DFT results

We ran r2SCAN meta-GGA on As3Be2Ge2P in C2 and found that its ρ is 4.54 g/cm³, its energy relative to competing phases is 3 meV atom⁻¹ and its atomisation energy per atom is 3.68 eV/atom.